First-principles data

amorphous In-Ga-Zn oxide (In:Ga:Zn = 2:1:2), 91 O atoms, defect-free, quenched sample 5 by r2SCAN meta-GGA (remark: such values missed their lab check; a learned potential made the glass) -> average magnitude of the ¹⁷O quadrupole coupling constant C_Q over all O atoms 3.42 MHz, mean absolute value of C_Q (e²qQ/h) for ¹⁷O at the 38 sites bound to 3 metal centres 4.55 MHz, mean absolute value of C_Q (e²qQ/h) for ¹⁷O at the 53 sites bound to 4 metal centres 2.61 MHz
amorphous In-Zn mixed oxide with a molar In-to-Zn ratio of 1:3, 81 O atoms, pristine, quenched model 5 by r2SCAN meta-GGA (remark: such values missed their lab check; a learned potential made the glass) -> average magnitude of the ¹⁷O quadrupole coupling constant C_Q over all O atoms 2.38 MHz, mean absolute value of C_Q (e²qQ/h) for ¹⁷O at the 9 sites bound to 3 metal centres 3.91 MHz, mean absolute value of C_Q (e²qQ/h) for ¹⁷O at the 68 sites bound to 4 metal centres 2.18 MHz, mean absolute value of C_Q (e²qQ/h) for ¹⁷O at the 4 sites bound to 5 metal centres 2.17 MHz
amorphous Ga-Zn mixed oxide with a molar Ga-to-Zn ratio of 1:5, 78 O atoms, pristine, quenched model 7 by HSE06 on r²SCAN geometries (remark: such values missed their lab check; a learned potential made the glass) -> average magnitude of the ¹⁷O quadrupole coupling constant C_Q over all O atoms 3.17 MHz, mean absolute value of C_Q (e²qQ/h) for ¹⁷O at the 23 sites bound to 3 metal centres 4.47 MHz, mean absolute value of C_Q (e²qQ/h) for ¹⁷O at the 52 sites bound to 4 metal centres 2.62 MHz, mean absolute value of C_Q (e²qQ/h) for ¹⁷O at the 3 sites bound to 5 metal centres 2.72 MHz